When MgZr3 (I4/mmm, tetragonal) (+1.5% biaxial strain in (001), no Poisson relaxation) is calculated with r2SCAN+D3(BJ), the energy relative to the unstrained cell is 5.840 meV/atom and the mean in-plane stress, positive in tension is 2.764 GPa.

When Mg3ZnO4 (P3m1) (+0.75% biaxial strain in the (0001) plane) is calculated with PET-OMat-S (machine-learned potential), the energy relative to the unstrained cell is 0.968 meV/atom and the mean in-plane stress, positive in tension is 1.659 GPa.

When CuC2N3 (Cmcm, orthorhombic) (+2% biaxial strain in (001), no Poisson relaxation) is calculated with rVV10, the energy relative to the unstrained cell is 1.025 meV/atom and the mean in-plane stress, positive in tension is 0.571 GPa.

When chalcopyrite ZnGeP2 (I-42d, tetragonal) (+1% biaxial strain in (110), no Poisson relaxation) is calculated with r²SCAN, the energy relative to the unstrained cell is 2.560 meV/atom and the mean in-plane stress, positive in tension is 2.014 GPa.

We ran LDA+U on cubic ZnS (biaxially strained by -2% in the (110) plane) and found that its energy relative to the unstrained cell is 7.738 meV/atom and its mean in-plane stress, positive in tension is -3.319 GPa.

When Ni4N (Pm-3m) (-2.4% biaxial strain in the (001) plane) is calculated with PET-OMat-S (machine-learned potential), the energy relative to the unstrained cell is 14.61 meV/atom and the mean in-plane stress, positive in tension is -9.987 GPa.

We ran MACE-MPA-0 (machine-learned potential) on ilmenite-type ZnSiO3 (uniaxial strain ∥ [1-100]: -2.25%, transverse dimensions constant) and found that its energy relative to the unstrained cell is 5.766 meV/atom and its uniaxial stress, positive in tension is -9.023 GPa.

When Ga2AlAs3 (I-4m2) (+1% biaxial strain in the (001) plane) is calculated with N12, the energy relative to the unstrained cell is 1.426 meV/atom and the mean in-plane stress, positive in tension is 1.133 GPa.

When InGaAlVAs4 (Pm, monoclinic) (uniaxial [100] strain of +0.8%) is calculated with SevenNet-0 (machine-learned potential), the energy relative to the unstrained cell is 0.311 meV/atom and the uniaxial stress, positive in tension is 0.471 GPa.

When tetragonal AgInS2 (+3% shear, axes [100] and [001]) is calculated with CHGNet 0.3.0 (machine-learned potential), the energy relative to the unstrained cell is 0.432 meV/atom and the shear stress is 0.173 GPa.

When Cu2InGaSe2Te2 (C2, monoclinic) (biaxially strained by +3% in the (001) plane) is calculated with r2SCAN+rVV10, the energy relative to the unstrained cell is 15.23 meV/atom and the mean in-plane stress, positive in tension is 3.101 GPa.

We ran PET-OMat-S (machine-learned potential) on L12 FePt3 (Pm-3m) (-1.6% biaxial strain in the (001) plane) (remark: not the ground state) and found that its energy relative to the unstrained cell is 6.069 meV/atom and its mean in-plane stress, positive in tension is -4.301 GPa.

We ran r2SCAN+rVV10 on CrSi2 (Fddd, orthorhombic) (biaxially strained by +1% in the (001) plane) and found that its energy relative to the unstrained cell is 2.541 meV/atom and its mean in-plane stress, positive in tension is 3.455 GPa.

We ran PBEsol on FrCsAt2 (P4/mmm, tetragonal) (biaxially strained by +1.6% in the (001) plane) and found that its energy relative to the unstrained cell is 1.942 meV/atom and its mean in-plane stress, positive in tension is 0.381 GPa.

We ran r2SCAN+D4 on MgHgZn2S4 (R3m) (-2.4% biaxial strain in the (0001) plane) and found that its energy relative to the unstrained cell is 9.501 meV/atom and its mean in-plane stress, positive in tension is -3.005 GPa.

When GaAl2NP2 (P3m1, trigonal) (biaxially strained by +0.5% in the (0001) plane) is calculated with PBEsol, the energy relative to the unstrained cell is 0.517 meV/atom and the mean in-plane stress, positive in tension is 1.029 GPa.

When LaGeN2F (Cmcm, orthorhombic) (uniaxial [100] strain of -2.4%) is calculated with PBEsol, the energy relative to the unstrained cell is 3.265 meV/atom and the uniaxial stress, positive in tension is -2.874 GPa.

We ran r²SCAN on MgAl2GeN4 (I-42m) (-1.5% biaxial strain in the (100) plane) and found that its energy relative to the unstrained cell is 4.607 meV/atom and its mean in-plane stress, positive in tension is -4.369 GPa.

When Cs4RbCuO2Te (P4/mmm) (+1.12% shear strain between [110] and [001]) is calculated with PBEsol+U, the energy relative to the unstrained cell is 0.061 meV/atom and the shear stress is 0.051 GPa.

We ran PBEsol on BaSr3O4 (Pm-3m, cubic) (biaxially strained by +2% in the (001) plane) and found that its energy relative to the unstrained cell is 7.356 meV/atom and its mean in-plane stress, positive in tension is 3.276 GPa.

We ran PET-OMat-S (machine-learned potential) on Sn6SiC (P3m1, trigonal) (biaxially strained by +1.5% in the (0001) plane) and found that its energy relative to the unstrained cell is 3.116 meV/atom and its mean in-plane stress, positive in tension is 1.135 GPa.

We ran OFR2 on AgAlSe2 (P3m1, trigonal) (biaxially strained by -1.5% in the (0001) plane) and found that its energy relative to the unstrained cell is 4.121 meV/atom and its mean in-plane stress, positive in tension is -2.046 GPa.

When zinc-blende BeO (biaxially strained by -1.5% in the (001) plane) is calculated with Tersoff (force field), the energy relative to the unstrained cell is 4.617 meV/atom and the mean in-plane stress, positive in tension is -6.741 GPa.

When Cd4S2SeTe (R3m, rhombohedral) (uniaxial [1-100] strain of +0.75%) is calculated with PET-OMAD-S (machine-learned potential), the energy relative to the unstrained cell is 0.195 meV/atom and the uniaxial stress, positive in tension is 0.308 GPa.

When FrInO2 (I-42d, tetragonal) (uniaxial [100] strain of -2%) is calculated with PBEsol, the energy relative to the unstrained cell is 1.644 meV/atom and the uniaxial stress, positive in tension is -1.161 GPa.

When cubic AlSb (+0.75% shear, axes [110] and [001]) is calculated with PBEsol, the energy relative to the unstrained cell is 0.192 meV/atom and the shear stress is 0.279 GPa.

When HgTe (P42/mnm, tetragonal) (biaxially strained by +1.5% in the (001) plane) is calculated with LDA, the energy relative to the unstrained cell is 2.262 meV/atom and the mean in-plane stress, positive in tension is 0.739 GPa.

We ran PBEsol on Al5N2P3 (R3m, rhombohedral) (uniaxial [11-20] strain of -2.4%) and found that its energy relative to the unstrained cell is 4.006 meV/atom and its uniaxial stress, positive in tension is -3.476 GPa.

We ran LDA on SiN2 (Pa-3, cubic) (uniaxial [111] strain of +2%) and found that its energy relative to the unstrained cell is 7.302 meV/atom and its uniaxial stress, positive in tension is 16.53 GPa.

We ran PET-OMat-S (machine-learned potential) on orthorhombic CsPbBr3 (uniaxial strain ∥ [001]: +1.6%, transverse dimensions constant) and found that its energy relative to the unstrained cell is 0.570 meV/atom and its uniaxial stress, positive in tension is 0.272 GPa.

We ran r2SCAN+D4 on rock-salt ZnO (uniaxial [111] strain of -1.5%) and found that its energy relative to the unstrained cell is 1.671 meV/atom and its uniaxial stress, positive in tension is -3.670 GPa.

When C (R-3m, rhombohedral) (+1.2% shear, axes [1-100] and [0001]) is calculated with GFN1-xTB (tight binding), the energy relative to the unstrained cell is -0.005 meV/atom and the shear stress is -0.007 GPa.